Calculated properties

Compound & System & Functional & Remark & Result \\
\hline
gas-phase reaction CH3N(CH3)CH2CH2NCH2 → CH3N(CH3)CH2CH2 + CH2N & - & r²SCAN-D4//PBE0-D3(BJ) & not checked against measurements & reaction enthalpy at 298 K 269.7 kJ/mol \\
gas-phase ion-pair formation e⁻ + PtMe(cod) → Pt(cod)⁺ + CH3⁻ + e⁻ & cod: 1,5-cyclooctadiene & B2GP-PLYP-D3(BJ)//ωB97X-D3(BJ) & not checked against measurements & thermochemical threshold energy at 0 K 8.69 eV \\